DFT results

We ran DFT-r2SCAN on an Y_Ti center in C15 Co₂Ti (Fd3̄m) (1/8 substitution) and found that its a-axis length is 6.644 angstrom, its mean dopant-site bond length (CN = 16) is 2.876 angstrom and its ΔV/V (per-atom volumes) is 3.047 %.
When the barium lutetium bismuth oxide Ba₂LuBiO₆ (C2/m) is calculated with DFT-r2SCAN, the a-axis length is 10.43 angstrom, the length of lattice vector b is 6.024 angstrom and the lattice parameter c is 6.047 angstrom.
When a La_Nb center in WC-type NbN (P6̄m2) (1/18 substitution) is calculated with DFT-r2SCAN, the a-axis length is 2.987 angstrom, the lattice parameter c is 2.897 angstrom, the mean dopant-site bond length (CN = 6) is 2.413 angstrom and the ΔV/V (per-atom volumes) is 3.030 %.
When a Te_S center (site 4 of 4) in Zn₂MgS₂Se (P3m1) (1/16 substitution) is calculated with DFT-r2SCAN, the a-axis length is 3.955 angstrom, the lattice parameter c is 19.50 angstrom, the mean dopant-site bond length (CN = 4) is 2.576 angstrom and the ΔV/V (per-atom volumes) is 1.680 %.
We ran DFT-r2SCAN on InBiO4 (P2/c) and found that its a-axis length is 4.947 angstrom, its length of lattice vector b is 5.875 angstrom and its lattice parameter c is 5.394 angstrom.
When Ge substituting for As (5-fold site) in As2S3 (Pnma) (12.5% Ge) is calculated with r²SCAN+D3(BJ), the a-axis length is 11.25 angstrom, the length of lattice vector b is 3.480 angstrom, the lattice parameter c is 11.15 angstrom, the mean dopant-site bond length (CN = 5) is 2.478 angstrom and the ΔV/V (per-atom volumes) is -0.195 %.
We ran DFT-r2SCAN on a Sn_Al center (site 1 of 3) in Hf-Co-Al compound Hf₂CoAl₈ (Cmmm) (1/24 substitution) and found that its a-axis length is 5.785 angstrom, its length of lattice vector b is 5.795 angstrom, its lattice parameter c is 10.73 angstrom, its mean dopant-site bond length (CN = 12) is 2.942 angstrom and its ΔV/V (per-atom volumes) is 1.476 %.
When a S_Se center (next to 2 Ti and 1 Zr) in a sheet of hafnium zirconium titanium selenide HfZrTi₂Se₈ (1/32 substitution) is calculated with DFT-r2SCAN, the a-axis length is 7.363 angstrom, the length of lattice vector b is 12.76 angstrom, the thickness excluding van der Waals radii is 3.136 angstrom, the mean dopant-site bond length (CN = 3) is 2.476 angstrom and the per-atom area change ΔA/A0 is -0.236 %.